Calculated properties

amorphous InGaZnO4, O atom (of a hydroxyl; neighbours Zn at 1.93 Å (which has 4 O), In at 2.08 Å (6 O); H at 0.986 Å; 0.99 Å from the defect) at interstitial H (charge +1; as a hydroxyl; nearest metals Zn at 2.5 Å, In at 2.6 Å, Ga at 3.0 Å, In at 3.0 Å and In at 3.2 Å) by HSE06 ΔSCF on r²SCAN geometries (remark: a learned potential made the glass; includes a lasting rearrangement of the glass; without the cell's charged background, about 0.2 eV higher per unit of positive charge) → core-level O 1s binding-energy shift (relative to its element's mean in the defect-free film) 0.97 eV
alpha-quartz silicon(IV) oxide, substitutional P impurity at the Si site neighboring a substitutional Ge impurity at the Si site, charge +1, atom: O with 1 P at 1.53 Å and 1 Ge at 1.80 Å, 1.5 Å from the defect by r²SCAN ΔSCF (remark: such values missed their lab check) → core-level O 1s binding-energy shift (relative to the perfect crystal) 2.15 eV, initial-state part of the O 1s shift (relative to the perfect crystal) 2.45 eV, final-state (screening) part of the O 1s shift (relative to the perfect crystal) -0.30 eV
clean wurtzite ZnO(10-10), O atom (in ClMoO2; bonded to Mo) of the adsorbed product of the step MoO2Cl2 → MoO2Cl* + Cl*, 0.75 nm⁻² coverage by HSE06 ΔSCF on r²SCAN+rVV10 geometries (remark: not checked against measurements; the product may have lower forms; less sure, as electrons probably drifted into a level that the hole pulls down) → core-level O 1s binding-energy shift (relative to O bonded to Mo in gaseous MoO2Cl2) -1.76 eV
monoclinic HfO2 (space group P21/c), Te on O's site, charge 0, on the O site with 3 Hf at 2.04 to 2.14 Å, atom: O with 4 Hf at 2.03 to 2.27 Å, 4.4 Å from the defect by PBEsol ΔSCF on r²SCAN geometries (remark: such values missed their lab check) → core-level O 1s binding-energy shift (relative to the same site in the perfect crystal) 0.39 eV, core-level O 1s binding-energy shift (relative to the mean over O's sites in the perfect crystal) 0.63 eV
a-InGaZnO (In:Ga:Zn = 10:1:1), O atom (of a hydroxyl; neighbours In at 2.17 Å (which has 5 O), In at 2.20 Å (6 O), In at 2.31 Å (6 O); H at 0.971 Å; 0.97 Å from the defect) at interstitial H (charge -1; as a hydroxyl; nearest metals In at 2.5 Å, In at 2.6 Å, In at 2.8 Å, In at 2.8 Å and Zn at 3.4 Å) by r²SCAN ΔSCF (remark: a learned potential made the glass; it may ionize in a larger cell; metals trap two of the electrons, and in HSE06 such forms are almost never as stable as charge +1; without the cell's charged background, about 0.2 eV higher per unit of positive charge) → core-level O 1s binding-energy shift (relative to its element's mean in the defect-free film) 1.98 eV
amorphous oxide of In and Ga in the atomic ratio 1:1, O atom (of a hydroxyl; neighbours Ga at 1.98 Å (which has 5 O), Ga at 2.04 Å (5 O), In at 2.44 Å (5 O); H at 1.001 Å; 1.0 Å from the defect) at interstitial H (charge -1; as a hydroxyl; nearest metals Ga at 2.4 Å, Ga at 2.5 Å, Ga at 2.5 Å, Ga at 2.8 Å and In at 2.9 Å) by LAK ΔSCF on r²SCAN geometries (remark: a learned potential made the glass; it may ionize in a larger cell; metals trap two of the electrons, and in HSE06 such forms are almost never as stable as charge +1; includes a lasting rearrangement of the glass; without the cell's charged background, about 0.2 eV higher per unit of positive charge) → core-level O 1s binding-energy shift (relative to its element's mean in the defect-free film) 0.94 eV
a-InGaZnO (In:Ga:Zn = 2:2:1), O atom (neighbours Ga at 1.82 Å (which has 4 O), In at 2.11 Å (5 O), In at 2.27 Å (6 O); 2.36 Å from the defect) at interstitial H (charge -1; as H on metal; nearest metals In at 2.0 Å, Ga at 2.1 Å, In at 2.2 Å, Ga at 2.6 Å and Ga at 3.0 Å) by HSE06 ΔSCF on r²SCAN geometries (remark: not checked against measurements; a learned potential made the glass; usually not the lowest form at this charge; without the cell's charged background, about 0.2 eV higher per unit of positive charge) → core-level O 1s binding-energy shift (relative to its element's mean in the defect-free film) -0.41 eV
amorphous oxide of In and Zn in the atomic ratio 1:3, O atom (neighbours Zn at 2.08 Å (which has 4 O), Zn at 2.14 Å (4 O), In at 2.14 Å (5 O), Zn at 2.18 Å (5 O), In at 2.21 Å (4 O); 2.56 Å from the defect) at an O vacancy holding one H (charge +1; as H on metal; the missing O was bonded to 2 In and 2 Zn; nearest metals Zn at 1.8 Å, In at 2.2 Å, In at 2.4 Å, Zn at 2.6 Å and Zn at 3.0 Å) by LAK ΔSCF on r²SCAN geometries (remark: not checked against measurements; a learned potential made the glass; without the cell's charged background, about 0.2 eV higher per unit of positive charge) → core-level O 1s binding-energy shift (relative to its element's mean in the defect-free film) 0.56 eV
amorphous Ga-Zn oxide (Ga:Zn = 2:1), O atom (neighbours Ga at 1.89 Å (which has 4 O), Ga at 1.91 Å (4 O), Ga at 1.96 Å (5 O); 2.47 Å from the defect) at an O vacancy (charge +2; the missing O was bonded to 3 Ga; nearest metals Ga at 2.2 Å, Ga at 2.2 Å, Ga at 2.8 Å, Ga at 3.3 Å and Zn at 3.4 Å) by LAK ΔSCF on r²SCAN geometries (remark: not checked against measurements; a learned potential made the glass; includes a lasting rearrangement of the glass; without the cell's charged background, about 0.2 eV higher per unit of positive charge) → core-level O 1s binding-energy shift (relative to its element's mean in the defect-free film) 0.19 eV
Al2O3/Al0.25Ga0.75N(0001) interface, O atom (bonded to 4 Al at 1.83 to 2.01 Å; 2.2 Å from the defect's centre; 2.6 Å into the amorphous Al2O3 from the interface at the Ga face (0001) of Al0.25Ga0.75N) at an O vacancy (charge +2; 0.8 Å into the amorphous Al2O3 from the interface at the Ga face (0001) of Al0.25Ga0.75N) in a stack by PBEsol ΔSCF on HSE06 geometries (remark: atoms' shifts narrowly missed their lab check; one small model of the interface; the glass has partly ordered) → core-level O 1s binding-energy shift (relative to the same atom without the defect) 1.29 eV, initial-state part of the O 1s shift (relative to the same atom without the defect) 1.53 eV, final-state (screening) part of the O 1s shift (relative to the same atom without the defect) -0.24 eV
amorphous In-Ga-Zn oxide (In:Ga:Zn = 1:1:4), O atom (neighbours Zn at 1.90 Å (which has 4 O), Zn at 1.90 Å (4 O), In at 2.10 Å (5 O)), defect-free, quenched sample 1 by r²SCAN ΔSCF (remark: not checked against measurements; a learned potential made the glass) → core-level O 1s binding-energy shift (relative to its element's mean in the defect-free film) -0.64 eV
amorphous oxide of In and Zn in the atomic ratio 1:2, O atom (neighbours Zn at 1.91 Å (which has 4 O), Zn at 1.95 Å (3 O), Zn at 1.98 Å (4 O), In at 2.15 Å (6 O); 2.37 Å from the defect) at an O vacancy holding one H (charge -1; as H on metal; the missing O was bonded to 2 In and 2 Zn; nearest metals Zn at 1.9 Å, Zn at 2.0 Å, In at 2.2 Å, In at 2.4 Å and Zn at 3.3 Å) by LAK ΔSCF on r²SCAN geometries (remark: not checked against measurements; a learned potential made the glass; it may ionize in a larger cell; metals trap two of the electrons, and in HSE06 such forms are almost never as stable as charge +1; without the cell's charged background, about 0.2 eV higher per unit of positive charge) → core-level O 1s binding-energy shift (relative to its element's mean in the defect-free film) 0.34 eV
a-InGaZnO (In:Ga:Zn = 3:2:1), O atom (neighbours In at 2.04 Å (which has 5 O), In at 2.07 Å (4 O), In at 2.25 Å (4 O); 3.54 Å from the defect) at an O vacancy (charge 0; the missing O was bonded to 2 In and 1 Ga; nearest metals In at 1.8 Å, In at 2.3 Å, Ga at 2.6 Å, Ga at 3.0 Å and Ga at 3.3 Å) by r²SCAN ΔSCF (remark: not checked against measurements; a learned potential made the glass; it may ionize in a larger cell) → core-level O 1s binding-energy shift (relative to its element's mean in the defect-free film) -0.52 eV
bare α-Al2O3(0001), O atom (in C2H7OSi; bonded to H and Si, and to Al of the surface) of reacted SiMe3(OH) (split into C2H7OSi (on Al and O) and CH3 (on Al)), coverage 0.73 per nm² by r²SCAN ΔSCF on r²SCAN+rVV10 geometries (remark: not checked against measurements; other products may be lower) → core-level O 1s binding-energy shift (relative to O bonded to H and Si in gaseous SiMe3(OH)) 1.09 eV, initial-state part of the O 1s shift (relative to O bonded to H and Si in gaseous SiMe3(OH)) 2.18 eV, final-state (screening) part of the O 1s shift (relative to O bonded to H and Si in gaseous SiMe3(OH)) -1.09 eV
o-phase HfO2(100) on an amorphous SiO2 layer, O atom (bonded to 1 Si at 1.66 Å and 2 Hf at 2.06 to 2.32 Å; 2.9 Å from the defect's centre; 0.2 Å into the amorphous SiO2 from the interface) at interstitial O (charge -2; 0.6 Å into the amorphous SiO2 from the interface) in a stack by HSE06 ΔSCF (remark: atoms' shifts narrowly missed their lab check; one small model of the interface; includes this model's interface dipole) → core-level O 1s binding-energy shift (relative to the mean line inside the orthorhombic HfO2 without the defect) 0.64 eV
clean MgO(100) slab, O atom (bonded to Mo, and to Mg of the surface; O-Mo 1.72 Å, O-surface Mg 2.13 Å) of intact adsorbed MoO2Cl2, 0.71 nm⁻² coverage by HSE06 ΔSCF on r²SCAN+rVV10 geometries (remark: not checked against measurements; a bond of the surface opens; less sure, as electrons probably drifted into a level that the hole pulls down) → core-level O 1s binding-energy shift (relative to O bonded to Mo in gaseous MoO2Cl2) -3.07 eV
monoclinic zirconium(IV) oxide, substitutional Cl impurity at the O site, charge +1, on the O site with 3 Zr at 2.05 to 2.16 Å, atom: O with 4 Zr at 2.05 to 2.29 Å, 4.4 Å from the defect by r²SCAN ΔSCF (remark: such values missed their lab check) → core-level O 1s binding-energy shift (relative to the same site in the perfect crystal) 0.56 eV, core-level O 1s binding-energy shift (relative to the mean over O's sites in the perfect crystal) 0.78 eV, initial-state part of the O 1s shift (relative to the same site in the perfect crystal) 0.50 eV, final-state (screening) part of the O 1s shift (relative to the same site in the perfect crystal) 0.06 eV
clean NiAl(110) slab, O atom (bonded to C, and to Al of the surface) of intact adsorbed CF3COOH, 1.08 nm⁻² coverage by r²SCAN ΔSCF on r²SCAN+rVV10 geometries (remark: not checked against measurements) → core-level O 1s binding-energy shift (relative to O bonded to C in gaseous CF3COOH, after adding the adsorbate-free surface's work function) -3.84 eV, initial-state part of the O 1s shift (relative to O bonded to C in gaseous CF3COOH, after adding the adsorbate-free surface's work function) -0.45 eV, final-state (screening) part of the O 1s shift (relative to O bonded to C in gaseous CF3COOH, after adding the adsorbate-free surface's work function) -3.39 eV
amorphous oxide of In and Ga in the atomic ratio 1:2, O atom (neighbours Ga at 1.82 Å (which has 4 O), In at 2.11 Å (6 O), In at 2.14 Å (6 O); 3.88 Å from the defect) at an O vacancy (charge 0; the missing O was bonded to 1 In and 2 Ga; nearest metals Ga at 1.6 Å, Ga at 1.8 Å, In at 2.2 Å, Ga at 3.2 Å and Ga at 3.5 Å) by LAK ΔSCF on r²SCAN geometries (remark: not checked against measurements; a learned potential made the glass) → core-level O 1s binding-energy shift (relative to its element's mean in the defect-free film) -0.23 eV
a-Al2O3/β-Ga2O3(-201), O atom (bonded to 3 Al at 1.74 to 1.90 Å; 2.6 Å from the defect's centre; 4.7 Å into the amorphous Al2O3 from the interface) at an O vacancy (charge +2; 5.4 Å into the amorphous Al2O3 from the interface) in a stack by PBEsol ΔSCF on HSE06 geometries (remark: atoms' shifts narrowly missed their lab check; one small model of the interface; the glass has partly ordered; includes a wider rearrangement of the stack; atoms move off their sites; includes this model's interface dipole) → core-level O 1s binding-energy shift (relative to the mean line inside the β-Ga2O3 without the defect) 0.63 eV, initial-state part of the O 1s shift (relative to the mean line inside the β-Ga2O3 without the defect) -0.50 eV, final-state (screening) part of the O 1s shift (relative to the mean line inside the β-Ga2O3 without the defect) 1.13 eV
SiO2/Si0.75Ge0.25(001) strained to Si, O atom (bonded to 2 Si at 1.64 Å with an angle of 133°; 2.3 Å from the defect's centre; 0.4 Å into the amorphous SiO2 from the interface) at a regular Si-Si bond (charge 0; 1.4 Å into the Si0.75Ge0.25 from the interface) in a stack by PBEsol ΔSCF on HSE06 geometries (remark: atoms' shifts narrowly missed their lab check; one small model of the interface; the alloy is an ordered stand-in; atoms move off their sites) → core-level O 1s binding-energy shift (relative to the mean line inside the amorphous SiO2 without the defect) -0.95 eV, initial-state part of the O 1s shift (relative to the mean line inside the amorphous SiO2 without the defect) 0.12 eV, final-state (screening) part of the O 1s shift (relative to the mean line inside the amorphous SiO2 without the defect) -1.07 eV
amorphous In-Zn oxide (In:Zn = 1:1), O atom (neighbours Zn at 2.03 Å (which has 4 O), Zn at 2.07 Å (4 O), In at 2.10 Å (5 O), In at 2.18 Å (6 O); 2.52 Å from the defect) at an O vacancy holding one H (charge -1; as H on metal; the missing O was bonded to 2 In and 1 Zn; nearest metals In at 1.9 Å, Zn at 2.1 Å, In at 2.2 Å, In at 3.2 Å and Zn at 3.6 Å) by HSE06 ΔSCF on r²SCAN geometries (remark: not checked against measurements; a learned potential made the glass; the structure isn't a minimum in HSE06; it may ionize in a larger cell; metals trap two of the electrons, and in HSE06 such forms are almost never as stable as charge +1; without the cell's charged background, about 0.2 eV higher per unit of positive charge) → core-level O 1s binding-energy shift (relative to its element's mean in the defect-free film) -0.09 eV
amorphous HfO2 sandwiched between two Ru(0001) electrodes, O atom (bonded to 4 Hf at 2.18 to 2.33 Å; 2.2 Å from the defect's centre; 4.6 Å into the amorphous HfO2 from the electrode's outer plane) at an O vacancy (3.3 Å into the amorphous HfO2 from the electrode's outer plane) in a stack by LAK ΔSCF on r²SCAN geometries (remark: atoms' shifts narrowly missed their lab check; one small model of the interface; the stack has a lower, rebuilt form; the shift's zero is unsure by a few tenths of an eV) → core-level O 1s binding-energy shift (relative to the mean line 3 to 5.5 Å from the metal in the amorphous HfO2 without the defect) 0.82 eV
Al2O3 on In-terminated InAs(001), O atom (bonded to 3 Al at 1.74 to 1.77 Å; 5.3 Å into the amorphous Al2O3 from the interface) in a stack by r²SCAN ΔSCF on HSE06 geometries (remark: atoms' shifts narrowly missed their lab check; one small model of the interface) → core-level O 1s binding-energy shift (relative to the mean line inside the amorphous Al2O3) 0.68 eV